Computed values

adsorbate-free Ir (111) facet, O atom (bonded to C, and to Ir of the surface) of intact adsorbed acetic acid, areal coverage of 0.98 per square nanometer; r2SCAN ΔSCF on r2SCAN+rVV10 geometries; core-level O 1s binding energy (from the Fermi level, calibrated to one measured line) 532.14 eV
Mo(110), with half a layer of O in threefold hollows (2×1), O atom (bonded to C and Hf, and to Mo of the surface) of intact adsorbed Hf(OMe)4, coverage 0.89 per nm²; RPBE ΔSCF on r2SCAN+rVV10 geometries (remark: its lab check passed, but had no case like this); core-level O 1s binding energy (from the Fermi level, calibrated to one measured line) 531.50 eV
junction of amorphous HfO₂ and amorphous SiO₂ between TiN(001) slabs with its oxygen content raised by 1.7 atoms per square nanometer, O atom (bonded to 2 Hf at 1.97 Å with an angle of 157°; 3.2 Å from the defect's centre; 4.5 Å into the amorphous HfO2 from the electrode's outer plane) at Al on Hf's site (2.4 Å into the amorphous HfO2 from the electrode's outer plane) in a stack; LAK ΔSCF on r2SCAN geometries (remark: atoms' shifts narrowly missed their lab check; one small model of the interface; includes a wider rearrangement of the stack; the oxide's binding energies are probably too high); core-level O 1s binding energy (from the Fermi level, calibrated to one measured line) 530.28 eV
silanol-terminated SiO₂ (α-cristobalite, (101) face) with 4.9 single ≡Si–OH sites per nm², O atom (in C4H15HfN2O3Si; bonded to H and Hf; one of 2 alike) of the adsorbed product of the step Hf-O-H* + SiH(NMe2)3 → Hf-O-SiH(NMe2)2* + HNMe2 (earlier: HfCl4 binds at O-H and loses Cl as HCl, then H2O replaces the grafted group's Cl with OH, releasing HCl (three times)), areal coverage of 0.61 per square nanometer; r2SCAN ΔSCF on r2SCAN+rVV10 geometries (remark: its lab check passed, but had no case like this; the product may have lower forms); core-level O 1s binding energy (from the vacuum level of the adsorbate-free surface, calibrated to one measured line) 537.59 eV; core-level O 1s binding-energy shift (relative to the substrate's own line) -0.38 eV; initial-state part of the O 1s shift (relative to the substrate's own line) -0.39 eV; final-state (screening) part of the O 1s shift (relative to the substrate's own line) 0.01 eV
gaseous butylphosphonic acid (BuPO3H2), O atom (bonded to H and P; one of 2 alike), gas phase, single molecule; PBEsol ΔSCF on r2SCAN+rVV10 geometries; core-level O 1s binding energy (from the vacuum level, calibrated to one measured line) 539.43 eV; core-level O 1s binding-energy shift (relative to O bonded to 2 H in gaseous H2O) -0.47 eV
OH-terminated m-HfO₂(-111) (terminal OH: 2.3 nm⁻², bridging OH: 2.3 nm⁻²), surface O atom (bonded to H and Hf, and to Hf of the adsorbate; level with the adsorbate-free surface's top heavy atom) beside intact adsorbed Hf(NEtMe)4, areal coverage of 0.76 per square nanometer; r2SCAN ΔSCF on r2SCAN+rVV10 geometries (remark: its lab check passed, but had no case like this); core-level O 1s binding energy (from the vacuum level of the adsorbate-free surface, calibrated to one measured line) 536.86 eV; core-level O 1s binding-energy shift (relative to the substrate's own line) 1.66 eV; initial-state part of the O 1s shift (relative to the substrate's own line) 0.77 eV; final-state (screening) part of the O 1s shift (relative to the substrate's own line) 0.89 eV
AlN(10-10) with one OH on each surface Al atom and one H on each surface N atom, surface O atom (bonded to H and Al, and to Hf of the adsorbate; donating an H bond to O; level with the adsorbate-free surface's top heavy atom; one of 2 alike) beside intact adsorbed HfCl4, areal coverage of 1.08 per square nanometer; HSE06 ΔSCF on r2SCAN+rVV10 geometries (remark: its lab check passed, but had no case like this; the surface is metastable, as it has a lower form); core-level O 1s binding energy (from the vacuum level of the adsorbate-free surface, calibrated to one measured line) 537.03 eV
clean (0001) face of Al₂O₃ in the alpha phase, surface O atom (bonded to 3 Al, and to Al of the adsorbate; 0.2 Å below the adsorbate-free surface's top heavy atom; one of 3 alike) beside intact adsorbed AlMe3, areal coverage of 0.73 per square nanometer; PBEsol ΔSCF on r2SCAN+rVV10 geometries (remark: its lab check passed, but had no case like this; at best metastable, as a reacted form is lower); core-level O 1s binding energy (from the vacuum level of the adsorbate-free surface, calibrated to one measured line) 536.34 eV; core-level O 1s binding-energy shift (relative to the substrate's own line) 0.88 eV
amorphous InGaZnO4 with 6.9 OH per nm², surface O atom (bonded to Ga, and to Si of the adsorbate; 0.1 Å above the adsorbate-free surface's top heavy atom) beside the adsorbed product of the step O-H* + SiH3(NiPr2) → O-SiH3* + HNiPr2, coverage 0.86 per nm²; HSE06 ΔSCF on r2SCAN+rVV10 geometries (remark: its lab check passed, but had no case like this; one small patch, and a learned potential made the glass; the surface is metastable, as it has a lower form; the product may have lower forms); core-level O 1s binding energy (from the vacuum level of the adsorbate-free surface, calibrated to one measured line) 536.08 eV; core-level O 1s binding-energy shift (relative to the substrate's own line) 1.54 eV
TiN(001)/a-HfO₂/TiN(001) stack with 5.2 extra O atoms per nm², O atom (bonded to 1 Ti at 1.96 Å and 2 Hf at 2.09 to 2.24 Å; 2.3 Å from the defect's centre; 2.1 Å into the amorphous HfO2 from the electrode's outer plane) at an O vacancy (2.1 Å into the amorphous HfO2 from the electrode's outer plane) in a stack; LAK ΔSCF on r2SCAN geometries (remark: atoms' shifts narrowly missed their lab check; one small model of the interface; the stack has a lower, rebuilt form; the oxide's binding energies are probably too high); core-level O 1s binding energy (from the Fermi level, calibrated to one measured line) 530.61 eV
TiN(111), with a full layer of O in the places of the next N, and H on one O in three, surface O atom (bonded to 3 Ti, and to Hf of the adsorbate; 0.2 Å above the adsorbate-free surface's top heavy atom) beside intact adsorbed HfBr4, coverage 1.08 per nm²; PBEsol ΔSCF on r2SCAN+rVV10 geometries (remark: its lab check passed, but had no case like this; an idealized termination); core-level O 1s binding energy (from the Fermi level, calibrated to one measured line) 531.44 eV
adsorbate-free Ru (0001) facet, O atom (bonded to C and Al, and to Ru of the surface) of intact adsorbed AlMe2(OiPr), areal coverage of 0.99 per square nanometer; PBEsol ΔSCF on r2SCAN+rVV10 geometries (remark: its lab check passed, but had no case like this; at best metastable, as a reacted form is lower); core-level O 1s binding energy (from the Fermi level, calibrated to one measured line) 531.51 eV
hydroxylated anatase TiO2(001), with 4.7 terminal OH per nm², surface O atom (bonded to H and Ti; accepting an H bond from O, donating an H bond to O; 0.1 Å below the surface's top heavy atom; O-Ti 1.77 Å; one of 3 alike); HSE06 ΔSCF on r2SCAN+rVV10 geometries (remark: the real surface's full reconstruction is left out); core-level O 1s binding energy (from the vacuum level, calibrated to one measured line) 536.19 eV; core-level O 1s binding-energy shift (relative to the substrate's own line) 0.44 eV
silicon (111) surface with one OH bonded to every outermost atom, surface O atom (bonded to H and Si, and to Hf of the adsorbate; 0.1 Å below the adsorbate-free surface's top heavy atom; one of 2 alike) beside the adsorbed product of the step O-H* + HfCl4 → O-HfCl3* + HCl, areal coverage of 0.87 per square nanometer; r2SCAN ΔSCF on r2SCAN+rVV10 geometries (remark: its lab check passed, but had no case like this; an idealized termination; the product may have lower forms); core-level O 1s binding energy (from the vacuum level of the adsorbate-free surface, calibrated to one measured line) 537.21 eV
gaseous tetrakis(tert-butoxo)titanium (Ti(OtBu)4), O atom (bonded to C and Ti; one of 4 alike), gas phase, single molecule; PBEsol ΔSCF on r2SCAN+rVV10 geometries; core-level O 1s binding energy (from the vacuum level, calibrated to one measured line) 536.28 eV; core-level O 1s binding-energy shift (relative to O bonded to 2 H in gaseous H2O) -3.62 eV
amorphous Si2N2O with 1.7 NH2, 3.4 OH and 3.4 NH per nm², surface O atom (bonded to H and Si; 1.0 Å below the surface's top heavy atom; one of 3 alike); PBEsol ΔSCF on r2SCAN+rVV10 geometries (remark: its lab check passed, but had no case like this; one small patch, and a learned potential made the glass; the surface is metastable, as it has a lower form); core-level O 1s binding energy (from the vacuum level, calibrated to one measured line) 537.03 eV; core-level O 1s binding-energy shift (relative to the substrate's own line) 0.68 eV
GeO2 on Ge(001) (model 2), mean line of the regular O atoms inside the amorphous GeO2 in a stack; HSE06 ΔSCF (remark: one small model of the interface); core-level O 1s binding energy (from the valence band maximum of Ge, calibrated to one measured line) 531.27 eV
metal-insulator-metal stack of monoclinic (010) ZrO₂ with (001) TiN electrodes and an additional oxygen dose of 5.5 × 10¹⁴ atoms/cm², O atom (bonded to 1 Ti at 1.98 Å and 2 Zr at 2.04 to 2.17 Å; 2.5 Å from the defect's centre; 1.9 Å into the monoclinic ZrO2(010) from the electrode's outer plane) at an O vacancy (2.0 Å into the monoclinic ZrO2(010) from the electrode's outer plane) in a stack; LAK ΔSCF on r2SCAN geometries (remark: atoms' shifts narrowly missed their lab check; one small model of the interface; includes a wider rearrangement of the stack; atoms move off their sites; the defect has rebonded away from its first site; the oxide's binding energies are probably too high); core-level O 1s binding energy (from the Fermi level, calibrated to one measured line) 530.41 eV
amorphous SiO₂ on an amorphous InGaZnO₄ substrate (structural model 2), mean line of the regular O atoms inside the amorphous SiO2 in a stack; HSE06 ΔSCF (remark: one small model of the interface; includes this model's interface dipole); core-level O 1s binding energy (from the valence band maximum of amorphous InGaZnO4, calibrated to one measured line) 529.75 eV
β-Si₃N₄ (0001) facet functionalized with OH at 6.0/nm² and NH at 6.0/nm², surface O atom (bonded to Si, and to Si of the adsorbate; accepting an H bond from N; level with the adsorbate-free surface's top heavy atom) beside the adsorbed product of the step O-H* + SiMe3(NMe2) → O-SiMe3* + HNMe2, areal coverage of 0.67 per square nanometer; HSE06 ΔSCF on r2SCAN+rVV10 geometries (remark: its lab check passed, but had no case like this; the surface is metastable, as it has a lower form; the product may have lower forms); core-level O 1s binding energy (from the vacuum level of the adsorbate-free surface, calibrated to one measured line) 537.24 eV
bare (111) slab of bixbyite-phase In₂O₃, surface O atom (bonded to 2 In, and to Hf of the adsorbate; 0.3 Å above the adsorbate-free surface's top heavy atom) beside the adsorbed product of the step HfCl4 → HfCl3* + Cl*, areal coverage of 0.56 per square nanometer; PBEsol ΔSCF on r2SCAN+rVV10 geometries (remark: its lab check passed, but had no case like this; the product may have lower forms); core-level O 1s binding energy (from the vacuum level of the adsorbate-free surface, calibrated to one measured line) 535.11 eV; core-level O 1s binding-energy shift (relative to the substrate's own line) 0.01 eV
clean (010) face of orthorhombic NiSi (Pnma, shortest axis b), O atom (bonded to H and C, and to Ni of the surface) of intact adsorbed CF3COOH, areal coverage of 0.89 per square nanometer; RPBE ΔSCF on r2SCAN+rVV10 geometries (remark: its lab check passed, but had no case like this; the thin slab distorts; the surface is metastable, as it has a lower form; at best metastable, as a reacted form is lower); core-level O 1s binding energy (from the Fermi level, calibrated to one measured line) 533.13 eV